DFT results

rhombohedral ScCuO2, substitutional arsenic impurity at the copper site (AsCu), 1 of 7 replaced; BEEF-vdW (remark: doubtful: differences from other cells or methods may come from unequal k-meshes, smearings or other settings); largest local spin magnetic moment μ_spin: 0.498 Bohr magnetons
rhombohedral KErS2 [#166]; DFT-PBEsol; largest local spin magnetic moment μ_spin: 2.788 Bohr magnetons
orthorhombic U3O8 [#65], (100) slab, film thickness 10.4 Å; DFT-PBEsol; largest local spin magnetic moment μ_spin: 0.673 Bohr magnetons
trigonal Ba3Fe2PbO9 [#164]; DFT-HSE06; largest local spin magnetic moment μ_spin: 3.750 Bohr magnetons
MnBeSe2 [P-4m2]; PBEsol+SOC; largest local spin magnetic moment μ_spin: 4.269 Bohr magnetons; maximum absolute site-resolved orbital moment m_orb: 0.008 Bohr magnetons
monoclinic CuSO4 [#11], 2D slab, N = 3 layers; HLE17 (remark: not the ground state); largest local spin magnetic moment μ_spin: 0.555 Bohr magnetons
wolframite InTaO4 [P2/c], Mo substituting for Ta, 1 in 4; DFT-HSE06 (remark: doubtful); largest local spin magnetic moment μ_spin: 0.575 Bohr magnetons
rhombohedral NiPtO3 [#148], (11-20) slab, film thickness 5.1 Å; r²SCAN+rVV10 (remark: not the ground state); largest local spin magnetic moment μ_spin: 1.459 Bohr magnetons
NiTaO4 [I41md], (110) surface, 7.0 Å film; SOGGA; largest local spin magnetic moment μ_spin: 0.776 Bohr magnetons
pyrochlore La2Sn2O7, Re substituting for Sn, 1 in 8; DFT-HSE06 (remark: doubtful: two programs disagree under PBEsol); largest local spin magnetic moment μ_spin: 1.840 Bohr magnetons
orthorhombic GdNiO3, (100) slab, film thickness 8.2 Å; DFT-HSE06; largest local spin magnetic moment μ_spin: 6.935 Bohr magnetons
triclinic MnBiNbO5 [#1]; WC; largest local spin magnetic moment μ_spin: 4.510 Bohr magnetons
trigonal Co3PtNi2 [#156], (11-20) slab, film thickness 6.4 Å; HSEsol; largest local spin magnetic moment μ_spin: 2.333 Bohr magnetons
SrFeO6I [P312]; revTPSS (remark: not the ground state); largest local spin magnetic moment μ_spin: 1.062 Bohr magnetons
GdNbO4 [C2/c], (010) surface, 11.0 Å film; DFT-r2SCAN; largest local spin magnetic moment μ_spin: 6.930 Bohr magnetons
triclinic VWO5 [#1]; DFT-r2SCAN; largest local spin magnetic moment μ_spin: 0.931 Bohr magnetons
EuMg2H6 [P4/mmm], neutral H vacancy (14-fold site), 36-atom cell; r²SCAN+SOC; largest local spin magnetic moment μ_spin: 6.548 Bohr magnetons; maximum absolute site-resolved orbital moment m_orb: 0.142 Bohr magnetons
rhombohedral TiGaF6 [#148]; DFT-HSE06; largest local spin magnetic moment μ_spin: 0.910 Bohr magnetons
monoclinic TbH2O2Cl [#11]; PBEsol+U (remark: not the ground state); largest local spin magnetic moment μ_spin: 5.895 Bohr magnetons
orthorhombic Cs2AuBi [#63], neutral missing bismuth atom (VBi), 32-atom simulation cell; DFT-r2SCAN; largest local spin magnetic moment μ_spin: 0.039 Bohr magnetons
Gd3CoAlS7 [P63]; PBEsol+SOC (remark: doubtful); largest local spin magnetic moment μ_spin: 6.732 Bohr magnetons; maximum absolute site-resolved orbital moment m_orb: 0.073 Bohr magnetons
orthorhombic DySI [#59], 2D slab, N = 2 layers; HSE06+D3(BJ) (remark: not the ground state); largest local spin magnetic moment μ_spin: 4.929 Bohr magnetons
trigonal ordered GaSe0.625S0.375 [#156], substitutional tin impurity at the gallium site (SnGa) (site 2 of 8), 1 of 24 replaced; TASK; largest local spin magnetic moment μ_spin: 0.206 Bohr magnetons
rhombohedral Li2ReO3 [#167], neutral lithium antisite on the rhenium site (LiRe), 48-atom simulation cell; HSE12; largest local spin magnetic moment μ_spin: 1.751 Bohr magnetons
trigonal RbMnVCl6 [#149], (11-20) slab, film thickness 6.3 Å; DFT-r2SCAN; largest local spin magnetic moment μ_spin: 4.395 Bohr magnetons
V2CdBr6 [C2/m], sheet, 1 layer; rVV10 (remark: not the ground state); largest local spin magnetic moment μ_spin: 2.655 Bohr magnetons
tetragonal MnSn4Te5 [#79], (110) slab, film thickness 13.8 Å; HSE12s (remark: not the ground state); largest local spin magnetic moment μ_spin: 4.712 Bohr magnetons
orthorhombic V2TiMoS8 [#25]; HISS; largest local spin magnetic moment μ_spin: 1.358 Bohr magnetons
monoclinic Ba2OFAt [#12], substitutional lanthanum impurity at the barium site (LaBa) (5-fold site), 1 of 12 replaced; r²SCAN0 (remark: doubtful: the result may have an error that comes from the set-up or the analysis); largest local spin magnetic moment μ_spin: 0.047 Bohr magnetons
2H-VSe2, 2D slab, N = 3 layers; r²SCAN+D3(BJ)-ATM; largest local spin magnetic moment μ_spin: 1.109 Bohr magnetons; local orbital moment on the most magnetic species: -0.010 Bohr magnetons
trigonal NbGaF6 [#149], substitutional tungsten impurity at the niobium site (WNb), 1 of 6 replaced; DFT-PBEsol (remark: doubtful); largest local spin magnetic moment μ_spin: 0.514 Bohr magnetons
CaFe2BiO6 [R3]; DFT-HSE06; largest local spin magnetic moment μ_spin: 3.935 Bohr magnetons